[DFT-r2SCAN] orthorhombic ordered In0.6Al0.2Ga0.2P (C222_1, no. 20): CBM effective mass = 0.12 mₑ
[rVV10] In4S3Se3 (Pm), sheet, 1 layer (remark: doubtful: the gap is so narrow that the bands may be inverted): CBM effective mass = 0.19 mₑ